First-principles data

NaGaSiO4 (P63) | r²SCAN | energy of formation: -2.5 eV per atom
trigonal CdNp2O9Rb3 (P-3m1) | r²SCAN | calculated band gap: 0.7 eV